First-principles data

PtTa5 [C2/m], (1 1 0) face, 12.7-Å-thick slab; BEEF-vdW; calculated electronic band gap: 0.00 eV
CsSbSn [P6_3mc]; SCAN+rVV10; calculated electronic band gap: 0.31 eV